Simulation summary

Crystal  Space group  Method  Worst-axis resistivity scaling figure of merit ρ_0 × λ [×10⁻¹⁶ Ω m²]
Ti-Cu-Zn compound TiCu₃Zn₄  P4/mmm  r2SCAN  33.2
yttrium rhodium silicide (YRh₂Si)  P6₃/mmc  r2SCAN  59.4